## Ag2PdWS4 [P-42m], (100) surface
DFT (r2SCAN) results
remark: may be polar
surface formation energy: 0.44 J m⁻²

## Pb₂SnGeS₄ [R3m, rhombohedral]
hybrid DFT (HSE06) results
calculated minimum vertical gap between the valence and conduction bands: 0.67 eV